r2SCAN+rVV10 gives dicobalt hexacarbonyl tert-butylacetylene adsorbed on bare α-quartz SiO2(0001), closed by siloxane bridges (molecular adsorption, coverage 0.70 nm⁻²) a shortest nonbonded distance from adsorbate H to surface O of 2.37 Å and a largest change in C-C bond length on adsorption of 0.010 Å.
r2SCAN+rVV10 gives (2,4-dimethylpentadienyl)(ethylcyclopentadienyl)ruthenium adsorbed on 4H-SiC(0001), with one OH on each top Si atom (coverage 1.02 per nm², intact) (remark: an idealized termination) a shortest nonbonded distance from adsorbate H to surface O of 2.39 Å and a largest change in Ru-C bond length on adsorption of -0.026 Å.
r2SCAN+rVV10 predicts that SiMe2(NMe2)2 adsorbed on bare α-MoO3(010) (molecular adsorption, coverage 0.77 nm⁻²) (remark: the gap nearly closes, so it's sensitive to the cell and method; at best metastable, as a reacted form is lower in r2SCAN+rVV10) has a shortest nonbonded distance from adsorbate H to surface O of 2.40 Å, a largest change in Si-N bond length on adsorption of 0.023 Å and a largest change in Si-C bond length on adsorption of -0.020 Å.
r2SCAN+rVV10 predicts that Ni(EtCp)2 adsorbed on hydroxylated α-Al2O3(0001), with 15.3 bridging OH per nm² (molecular adsorption, coverage 0.73 nm⁻²) has a shortest nonbonded distance from adsorbate H to surface O of 2.14 Å and a largest change in Ni-C bond length on adsorption of 0.022 Å.